{"compound": "GaRu4Y5", "space_group": "P4/mmm, No. 123", "system": "neutral yttrium vacancy (VY) (8-fold site), 40 atoms per supercell, pure elements as reference", "method": "DFT-PBEsol", "ΔE_f [eV]": 5.41}
{"compound": "GeRu4SnZn2", "space_group": "P4/mmm, No. 123", "system": "neutral germanium on the zinc site (GeZn) (8-fold site), 32 atoms per supercell, pure elements as reference", "method": "PET-OMAD-S (machine-learned potential)", "ΔE_f [eV]": -0.92}
{"compound": "NiPt6Zn2", "space_group": "Fmmm, No. 69", "system": "neutral platinum vacancy (VPt) (next to 2 Ni, 8 Pt and 2 Zn), 27 atoms per supercell, pure elements as reference", "method": "DFT-HSE06", "remark": "doubtful: it includes the strain energy of another functional's geometry", "ΔE_f [eV]": -0.67}
{"compound": "HfTi3Si2C6", "space_group": "P3m1", "system": "neutral Si-on-Ti antisite (site 3 of 3), 48-atom cell, from the pure elements", "method": "DFT-HSE06", "remark": "doubtful: it includes the strain energy of another functional's geometry", "ΔE_f [eV]": 0.77}
{"compound": "Nb4TaW5", "space_group": "P4/mmm, No. 123", "system": "neutral tungsten vacancy (VW) (site 2 of 3), 40 atoms per supercell, pure elements as reference", "method": "DFT-PBEsol", "ΔE_f [eV]": 3.22}
{"compound": "La8As3P3N", "space_group": "R-3m", "system": "neutral P vacancy, 30-atom cell, from the pure elements", "method": "BLYP", "remark": "doubtful: it includes the strain energy of another functional's geometry", "ΔE_f [eV]": 3.53}
{"compound": "NiAgS4", "space_group": "P2/c", "system": "neutral S vacancy (site 2 of 2), 24-atom cell, from the pure elements", "method": "vdW-DF-cx", "remark": "doubtful: it includes the strain energy of another functional's geometry", "ΔE_f [eV]": 1.15}
{"compound": "AlAsGa3P3", "space_group": "Pmm2, No. 25", "system": "neutral gallium vacancy (VGa) (site 2 of 3), 32 atoms per supercell, pure elements as reference", "method": "DFT (LDA)", "remark": "doubtful: it includes the strain energy of another functional's geometry", "ΔE_f [eV]": 4.51}